Computed values

Q: What does LAK give for Zr2STe2Se in Cm, #8 (remark: doubtful: it includes the strain energy of another functional's geometry)?
A: The energy of mixing from Zr2SSe3 and Zr2STe3 in the Cm structure is -4.148 meV/atom.

Task: estimate the LDA result for Zr4S2TeSe5 in P1 (remark: doubtful: it includes the strain energy of another functional's geometry).
Answer: energy of mixing from Zr2SSe3 and Zr2STe3 in the Cm structure 4.880 meV/atom